Within r²SCAN, tetragonal AlMnCu2Se4 (I-4) is found to have a highest phonon frequency of 344 cm-1, a mean phonon frequency of 166 cm-1, a Debye temperature of the mean phonon frequency of 319 K, a widest phonon gap of 97 cm-1, a zero point energy of 31.0 meV/atom and an isochoric specific heat at 298 K of 0.356 J/(g K).
monoclinic Sc2GeTe4 (C2/m) was studied in r2SCAN+rVV10, where its highest phonon frequency equals 259 cm-1, its highest longitudinal phonon frequency at gamma equals 259 cm-1, its mean phonon frequency equals 120 cm-1, its Debye temperature of the mean phonon frequency equals 229 K, its widest phonon gap equals 0 cm-1 and its zero point energy equals 22.2 meV/atom.
Within r²SCAN, monoclinic GaBaH5 (P2_1) is found to have a highest phonon frequency of 2013 cm-1, a highest longitudinal phonon frequency at gamma of 2013 cm-1, a mean phonon frequency of 712 cm-1, a Debye temperature of the mean phonon frequency of 1366 K, a widest phonon gap of 866 cm-1 and a zero point energy of 132.4 meV/atom.
Within r²SCAN, cubic dititanium carbide is found to have a highest phonon frequency of 721 cm-1, a mean phonon frequency of 379 cm-1, a Debye temperature of the mean phonon frequency of 728 K, a widest phonon gap of 213 cm-1, a zero point energy of 70.6 meV/atom and an isochoric specific heat at 298 K of 0.520 J/(g K).
NdP5 (P21/m) was studied in r²SCAN (remark: may be too low, without LO-TO splitting), where its highest phonon frequency equals 501 cm-1.
Within r2SCAN+U, cubic CrRb2F6 (Fm-3m) is found to have a highest phonon frequency of 671 cm-1, a highest longitudinal phonon frequency at gamma of 671 cm-1, a mean phonon frequency of 246 cm-1, a Debye temperature of the mean phonon frequency of 471 K, a widest phonon gap of 145 cm-1 and a zero point energy of 45.7 meV/atom.
Within r²SCAN, orthorhombic AuTh (Cmcm) is found to have a highest phonon frequency of 119 cm-1.
Within r2SCAN+U, monoclinic CrMn5O8 (C2/m) is found to have a highest phonon frequency of 671 cm-1, a highest longitudinal phonon frequency at gamma of 671 cm-1, a mean phonon frequency of 361 cm-1, a Debye temperature of the mean phonon frequency of 693 K, a widest phonon gap of 0 cm-1 and a zero point energy of 67.2 meV/atom.
triclinic MnC10O2N8H8 (P-1) was studied in r2SCAN+rVV10, where its highest phonon frequency equals 3211 cm-1, its highest longitudinal phonon frequency at gamma equals 3211 cm-1, its mean phonon frequency equals 958 cm-1, its Debye temperature of the mean phonon frequency equals 1837 K, its widest phonon gap equals 717 cm-1 and its zero point energy equals 178.1 meV/atom.
rhombohedral C12H24INaO6 (R-3) was studied in r2SCAN+rVV10, where its highest phonon frequency equals 3118 cm-1, its mean phonon frequency equals 1238 cm-1, its Debye temperature of the mean phonon frequency equals 2374 K, its widest phonon gap equals 1469 cm-1, its zero point energy equals 230.2 meV/atom and its isochoric specific heat at 298 K equals 0.879 J/(g K).
orthorhombic SnB4S7 (Pmn2_1) was studied in r²SCAN, where its highest phonon frequency equals 774 cm-1, its mean phonon frequency equals 385 cm-1, its Debye temperature of the mean phonon frequency equals 738 K, its widest phonon gap equals 85 cm-1, its zero point energy equals 71.5 meV/atom and its isochoric specific heat at 298 K equals 0.571 J/(g K).
monoclinic AgScC2O6 (C2/c) was studied in r²SCAN, where its highest phonon frequency equals 1658 cm-1, its highest longitudinal phonon frequency at gamma equals 1640 cm-1, its mean phonon frequency equals 540 cm-1, its Debye temperature of the mean phonon frequency equals 1036 K, its widest phonon gap equals 303 cm-1 and its zero point energy equals 100.4 meV/atom.
Within r2SCAN+U, ordered spinel lithium pentaferrite is found to have a highest phonon frequency of 723 cm-1, a highest longitudinal phonon frequency at gamma of 716 cm-1, a mean phonon frequency of 369 cm-1, a Debye temperature of the mean phonon frequency of 707 K, a widest phonon gap of 0 cm-1 and a zero point energy of 68.6 meV/atom.
rhombohedral Cr3FeZn2O8 (R-3m) was studied in r2SCAN+U, where its highest phonon frequency equals 698 cm-1, its mean phonon frequency equals 389 cm-1, its Debye temperature of the mean phonon frequency equals 747 K, its widest phonon gap equals 0 cm-1, its zero point energy equals 72.4 meV/atom and its isochoric specific heat at 298 K equals 0.546 J/(g K).
MnPS3 (P-31m) was studied in r2SCAN+rVV10, where its highest phonon frequency equals 604 cm-1, its highest longitudinal phonon frequency at gamma equals 598 cm-1, its mean phonon frequency equals 259 cm-1, its Debye temperature of the mean phonon frequency equals 497 K, its widest phonon gap equals 113 cm-1 and its zero point energy equals 48.2 meV/atom.
monoclinic BaSCNCl (P2_1/m) was studied in r²SCAN, where its highest phonon frequency equals 2147 cm-1, its highest longitudinal phonon frequency at gamma equals 2146 cm-1, its mean phonon frequency equals 348 cm-1, its Debye temperature of the mean phonon frequency equals 668 K, its widest phonon gap equals 1304 cm-1 and its zero point energy equals 64.8 meV/atom.
Within r²SCAN, hexagonal SrB3F12 (P6_3/m) (remark: may be too low, without LO-TO splitting) is found to have a highest phonon frequency of 1024 cm-1.
Within r2SCAN+rVV10, triclinic C2H7N4SBr (P-1) is found to have a highest phonon frequency of 3558 cm-1, a highest longitudinal phonon frequency at gamma of 3558 cm-1, a mean phonon frequency of 1114 cm-1, a Debye temperature of the mean phonon frequency of 2137 K, a widest phonon gap of 1543 cm-1 and a zero point energy of 207.2 meV/atom.
cubic USr6O8 (Fm-3m) was studied in r2SCAN+U, where its highest phonon frequency equals 551 cm-1, its mean phonon frequency equals 233 cm-1, its Debye temperature of the mean phonon frequency equals 446 K, its widest phonon gap equals 44 cm-1, its zero point energy equals 43.3 meV/atom and its isochoric specific heat at 298 K equals 0.371 J/(g K).
rhombohedral MgGa2Se4 (magnesium gallium selenide) (R-3m) was studied in r2SCAN+rVV10, where its highest phonon frequency equals 338 cm-1, its highest longitudinal phonon frequency at gamma equals 338 cm-1, its mean phonon frequency equals 168 cm-1, its Debye temperature of the mean phonon frequency equals 323 K, its widest phonon gap equals 12 cm-1 and its zero point energy equals 31.3 meV/atom.
Within r2SCAN+rVV10, monoclinic Mg(HSeO3)2·4H2O (C2/c) is found to have a highest phonon frequency of 3525 cm-1, a mean phonon frequency of 945 cm-1, a Debye temperature of the mean phonon frequency of 1813 K, a widest phonon gap of 1148 cm-1, a zero point energy of 175.7 meV/atom and an isochoric specific heat at 298 K of 0.858 J/(g K).
Within r²SCAN, orthorhombic GaSc3O (Cmcm) is found to have a highest phonon frequency of 400 cm-1, a mean phonon frequency of 232 cm-1, a Debye temperature of the mean phonon frequency of 445 K, a widest phonon gap of 18 cm-1, a zero point energy of 43.1 meV/atom and an isochoric specific heat at 298 K of 0.504 J/(g K).
tetragonal AlAg2BSe4 (I-4) was studied in r²SCAN, where its highest phonon frequency equals 562 cm-1, its highest longitudinal phonon frequency at gamma equals 554 cm-1, its mean phonon frequency equals 202 cm-1, its Debye temperature of the mean phonon frequency equals 388 K, its widest phonon gap equals 155 cm-1 and its zero point energy equals 37.6 meV/atom.
Within r²SCAN, triclinic Sr2BaSi3O9 (P-1) is found to have a highest phonon frequency of 1098 cm-1, a highest longitudinal phonon frequency at gamma of 1092 cm-1, a mean phonon frequency of 430 cm-1, a Debye temperature of the mean phonon frequency of 824 K, a widest phonon gap of 93 cm-1 and a zero point energy of 79.9 meV/atom.
Within r²SCAN, tetragonal PtNd2BaO5 (P4/mbm) is found to have a highest phonon frequency of 717 cm-1, a mean phonon frequency of 268 cm-1, a Debye temperature of the mean phonon frequency of 515 K, a widest phonon gap of 127 cm-1, a zero point energy of 49.9 meV/atom and an isochoric specific heat at 298 K of 0.270 J/(g K).
Within r²SCAN, Rb2B12H12 (Fm-3) is found to have a highest phonon frequency of 2595 cm-1, a mean phonon frequency of 974 cm-1, a Debye temperature of the mean phonon frequency of 1869 K, a widest phonon gap of 1450 cm-1, a zero point energy of 181.2 meV/atom and an isochoric specific heat at 298 K of 0.787 J/(g K).
Within r2SCAN+rVV10, monoclinic C2H3BF4LiN (P2_1/c) is found to have a highest phonon frequency of 3148 cm-1, a mean phonon frequency of 797 cm-1, a Debye temperature of the mean phonon frequency of 1530 K, a widest phonon gap of 884 cm-1, a zero point energy of 148.3 meV/atom and an isochoric specific heat at 298 K of 1.24 J/(g K).
Within r2SCAN+rVV10, orthorhombic Hg2MgSe2S (Cmc2_1) is found to have a highest phonon frequency of 377 cm-1, a highest longitudinal phonon frequency at gamma of 377 cm-1, a mean phonon frequency of 148 cm-1, a Debye temperature of the mean phonon frequency of 284 K, a widest phonon gap of 21 cm-1 and a zero point energy of 27.6 meV/atom.
MgAgAs-type PdErSb was studied in r²SCAN (remark: may be too low, without LO-TO splitting), where its highest phonon frequency equals 166 cm-1.
monoclinic Ba6Te2Se3S (C2/m) was studied in r2SCAN+rVV10, where its highest phonon frequency equals 193 cm-1, its highest longitudinal phonon frequency at gamma equals 193 cm-1, its mean phonon frequency equals 97 cm-1, its Debye temperature of the mean phonon frequency equals 185 K, its widest phonon gap equals 0 cm-1 and its zero point energy equals 17.9 meV/atom.
Within r²SCAN, orthorhombic ordered In0.5Ga0.5N (Pmc2_1) is found to have a highest phonon frequency of 683 cm-1, a highest longitudinal phonon frequency at gamma of 683 cm-1, a mean phonon frequency of 374 cm-1, a Debye temperature of the mean phonon frequency of 717 K, a widest phonon gap of 187 cm-1 and a zero point energy of 69.5 meV/atom.
Within r²SCAN, cubic ordered In0.75Ga0.25P (P-43m) is found to have a highest phonon frequency of 354 cm-1, a highest longitudinal phonon frequency at gamma of 352 cm-1, a mean phonon frequency of 215 cm-1, a Debye temperature of the mean phonon frequency of 413 K, a widest phonon gap of 108 cm-1 and a zero point energy of 40.0 meV/atom.